SnGeSb4Te8 (space group No. 8) by rVV10 -> average interlayer spacing 14.06 Å
MoWS3Se (space group No. 8) by r2SCAN+D3(BJ) -> average interlayer spacing 6.271 Å
BiSbSeTe2 (space group No. 12) by PBE+D3(BJ) -> average interlayer spacing 9.840 Å
TaSnSe4 (space group P2/m) by PBE+D3(BJ) -> average interlayer spacing 5.908 Å
SnHfSe4 (space group No. 12) by PBE+D3(BJ) -> average interlayer spacing 6.013 Å
Ga6TeSe5 (space group No. 8) by r2SCAN+D3(BJ) -> average interlayer spacing 8.133 Å
PbSnBr4 (space group C2/m) by rev-vdW-DF2 -> average interlayer spacing 6.312 Å
BiSbS3 (space group No. 11) by PBE+D3(BJ) -> average interlayer spacing 9.105 Å
PtSSe (space group P21/m) by r2SCAN+D3(BJ) -> average interlayer spacing 5.215 Å
ZrHfSe3Te (space group No. 6) by PBE+D3(BJ) -> average interlayer spacing 6.260 Å
VTiSe2Te2 (space group No. 6) by PBE+D3(BJ) -> average interlayer spacing 6.202 Å
Sn2HfSSe5 (space group No. 8) by PBE+D3(BJ) -> average interlayer spacing 6.059 Å
WNbS4 (space group No. 8) by PBE+D3(BJ) -> average interlayer spacing 5.884 Å
ordered W0.8Mo0.2S2 (space group No. 8) by PBE+D3(BJ) -> average interlayer spacing 6.032 Å
HfSSe (space group No. 12) by r2SCAN+D3(BJ) -> average interlayer spacing 6.093 Å
ReW2S6 (space group No. 8) by PBE+D3(BJ) -> average interlayer spacing 6.041 Å
W4S7Te (space group Cm) by PBE+D3(BJ) -> average interlayer spacing 6.277 Å
BiSb3S3Te3 (space group Cm) by r2SCAN+D3(BJ) -> average interlayer spacing 9.932 Å
SnHfS3Se (space group No. 8) by PBE+D3(BJ) -> average interlayer spacing 5.858 Å
Bi2Sb2Se3Te3 (space group No. 8) by PBE+D3(BJ) -> average interlayer spacing 9.718 Å
BiSb3Te6 (space group No. 6) by PBE+D3(BJ) -> average interlayer spacing 9.994 Å
WSSe (space group No. 6) by PBE+D3(BJ) -> average interlayer spacing 6.246 Å
Sn3ZrS8 (space group No. 12) by r2SCAN+D3(BJ) -> average interlayer spacing 5.933 Å
Ge5SiAsP5 (space group Cm) by PBE+D3(BJ) -> average interlayer spacing 6.084 Å
WReSe4 (space group Cm) by PBE+D3(BJ) -> average interlayer spacing 6.427 Å
ordered MoS1.5Se0.5 (space group No. 8) by r2SCAN+D3(BJ) -> average interlayer spacing 6.235 Å
NbSnS3Se (space group Cm) by r2SCAN+D3(BJ) -> average interlayer spacing 5.860 Å
SnSSe (space group Cm) by PBE+D3(BJ) -> average interlayer spacing 5.941 Å
Sn3TiS7Se (space group No. 8) by r2SCAN+D3(BJ) -> average interlayer spacing 5.940 Å
ordered HfS0.75Se1.25 (space group No. 8) by PBE+D3(BJ) -> average interlayer spacing 6.005 Å
ZrHf2S3Se3 (space group No. 8) by PBE+D3(BJ) -> average interlayer spacing 5.939 Å
W3S5Se (space group No. 8) by r2SCAN+D3(BJ) -> average interlayer spacing 6.268 Å